{"formula": "rhombohedral NiAuF6 (nickel gold fluoride)", "sg": "#148", "xc": "r2SCAN+U", "volume [Å³/atom]": 12.5}
{"formula": "cubic O6Ra2SrTe", "sg": "#225", "xc": "DFT-r2SCAN", "density [g/cm³]": 7.71, "energy above competing phases [meV/atom]": -84, "cohesive energy [eV/atom]": 4.92}
{"formula": "cubic MnNi3N (manganese nickel nitride)", "sg": "#221", "xc": "DFT-r2SCAN", "net moment [μB/atom]": 1.08}
{"formula": "rhombohedral alumina trihydrate", "sg": "#161", "xc": "DFT-r2SCAN", "density [g/cm³]": 2.70, "energy above competing phases [meV/atom]": 25, "cohesive energy [eV/atom]": 4.59, "measured": "Al(OH)3 (P21/c): cohesive energy = 716.42 kcal/mol, or 4.4381 eV per atom (enthalpy of atomisation at 298.15 K); Al(OH)3 (gibbsite (α), monoclinic, P21/c): density = 2.441 g/cm³"}
{"formula": "rhombohedral intermetallic Sc2MnCo4Al", "sg": "#166", "xc": "DFT-r2SCAN", "energy of formation [eV/atom]": -0.30}
{"formula": "orthorhombic Ti3PtB4 (titanium platinum boride)", "sg": "#47", "xc": "DFT-PBE", "net moment [μB/atom]": 0.00}
{"formula": "Rh3Zn5", "sg": "Pnma", "xc": "r2SCAN+rVV10", "energy of formation [eV/atom]": -0.43}
{"formula": "trigonal Cs2ThBr6 (cesium thorium bromide)", "sg": "#164", "xc": "r2SCAN+rVV10", "density [g/cm³]": 4.79, "energy above competing phases [meV/atom]": -74, "cohesive energy [eV/atom]": 3.96}